First-principles data

Within r2SCAN+rVV10, BaAuBi (F-43m) is found to have a net magnetization of 0.00 μ_B/atom.

RbMnH3 (P63/mmc) was studied in r²SCAN, where its net magnetization equals 0.00 μ_B/atom.

Within PBE, Tm3S4 (Pm-3m) (remark: 4f moments left out) is found to have a net magnetization of 0.00 μ_B/atom.

Tl2HfSe3 (P21/m) was studied in r2SCAN+rVV10, where its net magnetization equals 0.00 μ_B/atom.

Within PBE, RbCuO (I4/mmm) is found to have a net magnetization of 0.00 μ_B/atom.

PdPt2Cl6 (P21/c) was studied in r2SCAN+rVV10, where its net magnetization equals 0.00 μ_B/atom.

NaNb2O4 (Pmm2) was studied in r²SCAN, where its net magnetization equals 0.08 μ_B/atom.

Within r²SCAN, ZrFeNi4 (F-43m) is found to have a net magnetization of 0.70 μ_B/atom.

Within r2SCAN+rVV10, MgGa2S4 (P-3m1) is found to have a net magnetization of 0.00 μ_B/atom.

NaCeIO6 (P312) was studied in r²SCAN, where its net magnetization equals 0.00 μ_B/atom.

Ba2ZrTiS6 (P63mc) was studied in r2SCAN+rVV10, where its net magnetization equals 0.00 μ_B/atom.

Within r2SCAN+rVV10, CsCuHg2Te3 (P42/mmc) is found to have a net magnetization of 0.00 μ_B/atom.

Within r2SCAN+U, Li2ZnV3O8 (R3) (remark: the magnetic order is undecided) is found to have a net magnetization of 0.21 μ_B/atom.

PtSi2 (Pa-3) was studied in PBE, where its net magnetization equals 0.00 μ_B/atom.

MgGa2O(BO3)2 (R32) was studied in r²SCAN, where its net magnetization equals 0.00 μ_B/atom.

Within r²SCAN, CsPbBi (Cmc21) is found to have a net magnetization of 0.00 μ_B/atom.

Bi4GeTe7 (P-3m1) was studied in r2SCAN+rVV10, where its net magnetization equals 0.00 μ_B/atom.

Within r²SCAN, Sr2HfO4 (Cmce) is found to have a net magnetization of 0.00 μ_B/atom.

CaAlO(BO3) (P-6) was studied in r²SCAN, where its net magnetization equals 0.00 μ_B/atom.

Ba5As3H (P63/mcm) was studied in r2SCAN+rVV10, where its net magnetization equals 0.00 μ_B/atom.

hexagonal Gd2O2S (P-3m1) was studied in r²SCAN, where its net magnetization equals 0.00 μ_B/atom.

Within PBE, Y2NiAs2 (P63/mmc) is found to have a net magnetization of 0.00 μ_B/atom.

Within r²SCAN, NiH (Pm-3m) is found to have a net magnetization of 0.14 μ_B/atom.

Within PBE, CdPtF6 (R-3) is found to have a net magnetization of 0.00 μ_B/atom.

Within rev-vdW-DF2, TaBr2Cl3 (Pmmn) is found to have a net magnetization of 0.00 μ_B/atom.

Within PBE, TiTaOs2 (P4/mmm) is found to have a net magnetization of 0.00 μ_B/atom.

Within PBE, La2Th5O13 (R-3m) is found to have a net magnetization of 0.00 μ_B/atom.

Within r²SCAN, Sr2ErRuO6 (P21/c) (remark: 4f moments left out) is found to have a net magnetization of 0.00 μ_B/atom.

NaYTe2 (R-3m) was studied in r²SCAN, where its net magnetization equals 0.00 μ_B/atom.

Fe3MoN4 (Pm-3m) was studied in r²SCAN, where its net magnetization equals 0.00 μ_B/atom.

Rb2AgBiI6 (P-3) was studied in r2SCAN+rVV10, where its net magnetization equals 0.00 μ_B/atom.

Within r²SCAN, Ni2InSbO6 (R3) is found to have a net magnetization of 0.00 μ_B/atom.